{"compound": "beta-Ga2Se3", "space_group": "Cc", "system": "(13-3) surface", "method": "r2SCAN meta-GGA", "surface energy [J/m2]": 0.46}
{"compound": "NiScC2 (1 1 1) surface", "space_group": "P4/nmm", "system": "no spin", "method": "r2SCAN meta-GGA", "surface energy [J/m2]": 1.36}